First-principles data

Sc4Co6InGa (P-3m1) by PET-OMat-S (machine-learned potential) => transverse elastic wave velocity in the polycrystal 2.207 km/s, ΘD (elastic) 300.9 K
CdHgZn6Te3Se5 (Cm) by MACE-MPA-0 (machine-learned potential) => transverse elastic wave velocity in the polycrystal 1.831 km/s, ΘD (elastic) 202.1 K
Co2TiSnO6 (R3) by rigid-ion Morse (force field) => transverse elastic wave velocity in the polycrystal 3.402 km/s, ΘD (elastic) 508.4 K
Tl8S2TeSe (P-1) by r2SCAN => transverse elastic wave velocity in the polycrystal 0.984 km/s, ΘD (elastic) 101.5 K
Cs2Pt3Te4 (Fmmm) by PBEsol => transverse elastic wave velocity in the polycrystal 0.963 km/s, ΘD (elastic) 100.3 K
Sc6Mn3AlGa2C3 (C2/m) by PET-OMat-S (machine-learned potential) => transverse elastic wave velocity in the polycrystal 4.215 km/s, ΘD (elastic) 560.5 K
Lu5ScAl2N (I4mm) by r2SCAN => transverse elastic wave velocity in the polycrystal 2.473 km/s, ΘD (elastic) 292.3 K
MoW2Pt6Cu3 (Cmmm) by PET-OMat-S (machine-learned potential) => transverse elastic wave velocity in the polycrystal 2.308 km/s, ΘD (elastic) 313.8 K
Sc8C2TeSeS2 (C2/m) by MACE-MPA-0 (machine-learned potential) => transverse elastic wave velocity in the polycrystal 3.248 km/s, ΘD (elastic) 389.0 K
CoNi5Al9 (R3) by PET-OMat-S (machine-learned potential) => transverse elastic wave velocity in the polycrystal 4.130 km/s, ΘD (elastic) 569.0 K
Sn8Ge4PbSi3 (Pm) by PET-OMat-S (machine-learned potential) => transverse elastic wave velocity in the polycrystal 2.151 km/s, ΘD (elastic) 228.2 K
InAlSe2 (Pmn21) by PBEsol => transverse elastic wave velocity in the polycrystal 2.031 km/s, ΘD (elastic) 232.9 K
Sr2LaAl2Ge4 (C2/m) by PET-OMAD-S (machine-learned potential) => transverse elastic wave velocity in the polycrystal 2.467 km/s, ΘD (elastic) 286.5 K
SrCuInSeS2 (Cmc2_1) by PET-OMat-S (machine-learned potential) => transverse elastic wave velocity in the polycrystal 1.805 km/s, ΘD (elastic) 214.6 K
Fe2Co3Ni3B4 (Amm2) by MACE-MPA-0 (machine-learned potential) => transverse elastic wave velocity in the polycrystal 3.800 km/s, ΘD (elastic) 611.4 K
Hf5ZrMnZn5 (Imm2) by SevenNet-0 (machine-learned potential) => transverse elastic wave velocity in the polycrystal 1.081 km/s, ΘD (elastic) 140.3 K
LaAgGa2 (Cmcm) by PBEsol => transverse elastic wave velocity in the polycrystal 2.378 km/s, ΘD (elastic) 287.2 K
Nb4Ir4Ga2BiSb (I-4) by PBE0 => transverse elastic wave velocity in the polycrystal 2.635 km/s, ΘD (elastic) 329.0 K
ordered Sn0.6Si0.3Ge0.1 (R3m) by PET-OMAD-S (machine-learned potential) => transverse elastic wave velocity in the polycrystal 2.144 km/s, ΘD (elastic) 233.1 K
Sc6Cu4AlIn (I4/mmm) by PET-OMat-S (machine-learned potential) => transverse elastic wave velocity in the polycrystal 2.726 km/s, ΘD (elastic) 342.7 K
In2GeTe6 (C2/c) by r2SCAN => transverse elastic wave velocity in the polycrystal 1.156 km/s, ΘD (elastic) 111.2 K
Cs3RbRhO4 (Cm) by MACE-MPA-0 (machine-learned potential) => transverse elastic wave velocity in the polycrystal 1.344 km/s, ΘD (elastic) 153.4 K
Au3Sn3BiSb2 (P1) by MACE-MPA-0 (machine-learned potential) => transverse elastic wave velocity in the polycrystal 1.044 km/s, ΘD (elastic) 117.8 K
TaNb2Mo13 (P4/mmm) by PBEsol => transverse elastic wave velocity in the polycrystal 3.409 km/s, ΘD (elastic) 452.8 K